DFT results

formula	space group	case	method	remark	result
(101)-oriented α-cristobalite SiO₂ with a single-silanol surface concentration of 4.9 × 10¹⁴ cm⁻²	-	C atom (in C10H10Y; bonded to H, 2 C and Y; one of 10 alike) of the adsorbed product of the step O-H* + YCp3 → O-Y(C5H5)2* + CpH, θ = 0.61 nm⁻²	r²SCAN ΔSCF on r²SCAN+rVV10 geometries	its lab check passed, but had no case like this; the product may have lower forms	core-level C 1s binding energy (from the vacuum level of the adsorbate-free surface, calibrated to one measured line) 289.33 eV
Ruddlesden-Popper Sr5Ti4O13 with 2 Sn for Ti in 2 formula units	-	lowest arrangement found, stress-free, space group Cc, the ideal Ruddlesden-Popper cell's axes a ≤ b	GGA-PBEsol	not checked against measurements; functionals disagree on whether it's polar; includes local shifts around the defects	mean polar displacement of Ti along a 0.022 Å; mean polar displacement of Ti along b 0.022 Å; mean polar displacement of Ti along c 0.008 Å
otherwise adsorbate-free InN(101̄0) surface	-	reaction GaCl2* + H* → GaCl* + HCl(g) (elimination from an adsorbed fragment; the group's Cl leaves with the other site's H) at two bonded surface atoms (In-H and N-GaCl2), in-plane supercell area 1.61 nm²	HSE06-D3(BJ)//r²SCAN+rVV10	not checked against measurements; the surface rearranged as it relaxed	reaction energy (to the separated products) 1.36 eV
a-In-Zn-O (cation ratio In:Zn = 1:3)	-	Zn atom (with a share of the trapped electrons; neighbours O at 2.00, 2.09 and 2.14 Å; nearest metal Zn at 2.47 Å; 1.85 Å from the defect) at an O vacancy holding one H (charge -1; as H on metal; the missing O was bonded to 1 In and 3 Zn; nearest metals Zn at 1.5 Å, Zn at 1.9 Å, In at 2.2 Å, Zn at 2.7 Å and Zn at 2.9 Å)	r²SCAN	a learned potential made the glass; it may ionize in a larger cell; metals trap two of the electrons, and in HSE06 such forms are almost never as stable as charge +1	gain of s electrons in the atom's sphere (relative to the same atom without the defect) 0.07
PtAl₂	#225	fluorite type, uniaxial deformation normal to (110), transverse strains held at zero	r²SCAN	-	lowest phonon frequency (over a small supercell's wavevectors without the translations, negative if imaginary, at 12% tensile strain) 1.30 THz; lowest phonon frequency (over a small supercell's wavevectors without the translations, negative if imaginary, at 15% tensile strain) 0.85 THz
bare Ge(100), with buckled dimers (p(2×2))	-	etch step CF4(g) → CF3 (on 1 Ge) + F (on 1 Ge) (CF4 breaking its C-F bond), 1.28 nm² cell	HSE06-D3(BJ)//r²SCAN+rVV10	not checked against measurements	energy of the same dissociation (from the separated reactants to its lowest product found, which may be bonded otherwise than in the equation) -1.45 eV
amorphous HfO2 with 6.7 OH per nm²	-	Cl atom (bonded to Si; accepting 2 H bonds from O) of intact adsorbed SiH3Cl, coverage 0.84 per nm²	HSE06 ΔSCF on r²SCAN+rVV10 geometries	its lab check passed, but had no case like this; one small patch, and a learned potential made the glass; at best metastable, as a reacted form is lower	core-level Cl 2p3/2 binding energy (from the vacuum level of the adsorbate-free surface, calibrated to one measured line) 202.72 eV
gaseous Ni(CO)3(PMe3)	-	name: tricarbonyl(trimethylphosphine)nickel	B2GP-PLYP-D3(BJ)//ωB97X-D3(BJ)	not checked against measurements; the double hybrid and the other functionals disagree; spin-contaminated; the ion is at best metastable; a dipole-bound anion wouldn't show in this basis	adiabatic electron affinity (the anion is in loosely held pieces) -0.83 eV
Ruddlesden-Popper-type Ca₄Zr₃O₁₀	-	(001) film at +2% biaxial strain, space group Pc, the ideal Ruddlesden-Popper cell's axes a ≤ b	GGA-PBEsol	the same calculation in PBEsol on the r2SCAN+rVV10 structure missed its lab check; the Ruddlesden-Popper cell can't hold tilts that may lower it	optical permittivity along a 4.45; optical permittivity along b 4.45; optical permittivity along c 4.33
BN	F-43m	interstitial Al, charge +1, no free-carrier scattering	HSE06 (partly with r²SCAN force constants) + T-matrix and Boltzmann transport	the same calculation in r2SCAN missed its lab check on dopants that give free carriers; the defect's scattering is probably a little low; rough, as it's largely extrapolated to long waves; from a small supercell, whose images affect the defect strongly	lattice thermal conductivity at 300 K (1e21 defects/cm³) 67.5 W/(m K)
amorphous InGaZnO4 with 6.9 OH per nm²	-	surface O atom (bonded to Ga, and to Mo of the adsorbate; 0.6 Å below the adsorbate-free surface's top heavy atom) beside the adsorbed product of the step O-MoF5* + H2O → O-MoF4(OH)* + HF (earlier: MoF6 binds at O-H and loses F as HF), coverage 0.86 per nm²	r²SCAN ΔSCF on r²SCAN+rVV10 geometries	its lab check passed, but had no case like this; one small patch, and a learned potential made the glass; the surface is metastable, as it has a lower form; the product may have lower forms; less sure, as electrons probably drifted into a level that the hole pulls down	core-level O 1s binding energy (from the vacuum level of the adsorbate-free surface, calibrated to one measured line) 536.48 eV; core-level O 1s binding-energy shift (relative to the substrate's own line) 1.94 eV; final-state (screening) part of the O 1s shift (relative to the substrate's own line) 0.02 eV
reaction Ru(EtCp)(dmpd)* → Ru(dmpd)* + (EtCp)* on Ru(0001) precovered with 7.5 CO per nm²	-	1.59 nm² cell, dmpd: 2,4-dimethylpentadienyl	rev-vdW-DF2	a lower path may have been missed; the saddle is mainly another motion than the bond's breaking	Ru-C distance in the transition state (breaking bond) 2.17 Å; magnitude of the transition state's imaginary frequency (rigid slab) 45 cm-1; net Bader charge on the adsorbate in the transition state 0.43 e; zero-point correction to the forward barrier -0.03 eV